Computed values

Calculations on tetragonal AgZn₂GaS₄ (I4̄2m) with r²SCAN yield a volume of 20.5 Å³/atom.
With r²SCAN, we obtain for orthorhombic AlBN₂ (Pna2₁) a volume of 8.0 Å³/atom.
Calculations on ZrAl4C4 (P-3m1) with r²SCAN yield a volume of 11.8 Å³/atom.
Calculations on tetragonal Nb₁₅TcC₁₆ (I4mm) with r²SCAN yield a volume of 11.4 Å³/atom.